Computed values

KRbPdH2 (Cmcm); rev-vdW-DF2 (remark: doubtful: it includes the strain energy of another functional's geometry); energy relative to the composition-weighted average of Rb2PdH2 and K2PdH2 in their I4/mmm forms 4.788 meV per atom